Calculated properties

| compound | system | method | remark | CTL (-1/-2) referenced to the valence band edge, cell volume changed hydrostatically by +1.5% [eV] | thermodynamic transition level -1/-2 above the valence band edge for +2% biaxial strain on (001), in the most stable defect orientation [eV] | CTL (-1/-2) from the valence band edge at +1% strain, [110] uniaxial loading, most favourable orientation [eV] |
|---|---|---|---|---|---|---|
| GaAs | Ni incorporated on the Ga sublattice, lowest-energy structure taken separately for each charge | HSE | a charge isn't stable at this strain | 1.260 | 1.129 | 1.251 |